We ran r2SCAN+rVV10 on a free-standing (101) film of 7 cation layers cut from monoclinic (P21/c) HfO2 (bare) (remark: not checked against measurements; the k-mesh can miss a band edge) and found that its ionisation energy (mean of both faces) is 6.51 eV, its electron affinity (mean of both faces) is 1.79 eV and its computed band gap (counting any surface states) is 4.73 eV.
We ran one-shot HSE06 on r2SCAN+rVV10 orbitals and geometries on a freestanding (110)-oriented cubic Fm-3m ZrO$_2$ thin film with a thickness of 12 cation layers (uncovered surfaces, symmetry kept fixed) (remark: not checked against measurements; keeps its phase only while its symmetry is held; the k-mesh can miss a band edge) and found that its ionisation energy (mean of both faces) is 5.95 eV, its electron affinity (mean of both faces) is 1.33 eV and its computed band gap (counting any surface states) is 4.62 eV.
We ran HSE06 on r2SCAN+rVV10 geometries on an unsupported 2-cation-layer Hf$_{0.5}$Zr$_{0.5}$O$_2$ (101) slab cleaved from the tetragonal P42/nmc phase (indexing cell: 3.6 × 3.6 × 5.2 Å, cation order: alternating Hf/Zr planes, adsorbates: none) (remark: this method missed its lab check; the k-mesh can miss a band edge) and found that its ionisation energy (from the bulk band edge, face with the higher vacuum level) is 8.37 eV and its ionisation energy (from the bulk band edge, face with the lower vacuum level) is 8.34 eV.